formula  symmetry  system  functional  remark  result
LaSi2  I41/amd  -  PBEsol + defect scattering theory  not checked against measurements; this defect holds the excess only above a site fraction of about 8e-04 at 400 °C  residual resistivity per at.% of excess Si (dilute limit, with off-center Si on La's site as the compensating defect) 13.5 μΩ cm
zirconium disilicide  #63  -  PBEsol + defect scattering theory  not checked against measurements  residual resistivity per at.% of excess Si (dilute limit, with Zr vacancy as the compensating defect) 65.1 μΩ cm
yttrium monosilicide  #63  -  PBEsol + defect scattering theory  not checked against measurements; this defect holds the excess only below a site fraction of about 2e-15 at 400 °C  residual resistivity per at.% of excess Si (dilute limit, with Y vacancy as the compensating defect) 109 μΩ cm
titanium disilicide  #70  cell axes in order of increasing length a, b, c  PBEsol + defect scattering theory  not checked against measurements; this defect holds the excess only below a site fraction of about 3e-14 at 400 °C  residual resistivity per at.% of excess Si (dilute limit, with Ti vacancy as the compensating defect) 51.3 μΩ cm
PdSi  Pnma  -  r²SCAN + defect scattering theory  not checked against measurements; this defect holds the excess only below a site fraction of about 2e-02 at 400 °C  residual resistivity per at.% of excess Si (dilute limit, with Pd vacancy as the compensating defect) 36.2 μΩ cm